## the gas-phase reaction RhCp(CO)(thf) → RhCp(thf) + CO, thf: tetrahydrofuran
PBE0-D3(BJ) results
Rh-C distance to the leaving ligand in the reactant: 1.810 Å
total Wiberg-Mayer bond order to the leaving ligand: 1.24
relaxed force constant of the bond that breaks: 366 N/m
Bader charge on the leaving ligand in the reactant: -0.27 e
electronic dissociation energy to unrelaxed fragments: 257 kJ/mol